[transition-state theory on PBEsol] adsorbed Ta monomer on Al(111) stretched biaxially by 3% (remark: not checked against measurements; the prefactor is assumed, and may be tenfold off): rate per path of the adatom exchange mechanism with a surface-layer atom at 25 °C = 4.6e+10 s⁻¹, rate per path of the adatom exchange mechanism with a surface-layer atom at 100 °C = 1.5e+11 s⁻¹
[transition-state theory on r²SCAN+rVV10] a single W adatom on Cu(100) with Co in a quarter of its top layer (remark: not checked against measurements; the adatom is metastable, as it's lower once it enters or rearranges the surface; probably depends on the cell's size; functionals disagree on its spin; the added element's arrangement is assumed; the prefactor is assumed, and may be tenfold off): rate per path of the adatom exchange mechanism with a surface-layer atom at 25 °C = 430 s⁻¹, rate per path of the adatom exchange mechanism with a surface-layer atom at 100 °C = 59000 s⁻¹, rate per path of the adatom exchange mechanism with a surface-layer atom at 250 °C = 1.8e+07 s⁻¹, rate per path of the adatom exchange mechanism with a surface-layer atom at 400 °C = 4.4e+08 s⁻¹